Simulation summary

- AuCsS$_{2}$Zn (Cmme): HSE calculated band gap 2.73 eV